Q: What does ωB97X-D3(BJ) give for the gas-phase abstraction Co(tmeda)Cl$_2$ + O → Co(CH$_3$N(CH$_2$)CH$_2$CH$_2$N(CH$_3$)CH$_3$)Cl$_2$ + OH (tmeda: tetramethylethylenediamine) (remark: spin-contaminated)?
A: The first product's Hirshfeld charge on cobalt is 0.19 e.